[DFT (PBEsol)] AlCu (space group P4/mmm, No. 123): resistivity times mean free path, ρλ (along c) = 6.515 10⁻¹⁶ Ω m²
[DFT (PBEsol)] LiCa (space group P4/mmm, No. 123): resistivity times mean free path, ρλ (along c) = 11.03 10⁻¹⁶ Ω m²
[vdW-DF-C09] hexagonal close-packed Li: resistivity times mean free path, ρλ (along c) = 9.737 10⁻¹⁶ Ω m²
[PBEsol+D3(BJ)] SrCa (space group P4/mmm, No. 123): resistivity times mean free path, ρλ (along c) = 32.36 10⁻¹⁶ Ω m², energy of mixing from Ca and Sr in the Fm-3m structure = 15.93 meV/atom
[DFT (PBE)] LiAg (space group R-3m, No. 166): resistivity times mean free path, ρλ (along c) = 10.31 10⁻¹⁶ Ω m²
[DFT (PBEsol)] AlB2-type LuB2: resistivity times mean free path, ρλ (along c) = 11.51 10⁻¹⁶ Ω m²
[DFT (PBE)] AlNi (space group R-3m): resistivity times mean free path, ρλ (along c) = 7.273 10⁻¹⁶ Ω m²
[DFT (PBE)] RuPt (space group P4/mmm, No. 123): resistivity times mean free path, ρλ (along c) = 3.406 10⁻¹⁶ Ω m²
[DFT (PBEsol)] MgCd5 (space group P-62m, No. 189): resistivity times mean free path, ρλ (along c) = 11.19 10⁻¹⁶ Ω m², energy of mixing from Cd and Mg in the P63/mmc structure = -50.13 meV/atom
[DFT (PBEsol)] Na5Li (space group P-3m1): resistivity times mean free path, ρλ (along c) = 14.71 10⁻¹⁶ Ω m², energy of mixing from Li and Na in the Im-3m structure = 24.60 meV/atom
[DFT (PBE)] AlB2-type ZrB2: resistivity times mean free path, ρλ (along c) = 25.03 10⁻¹⁶ Ω m²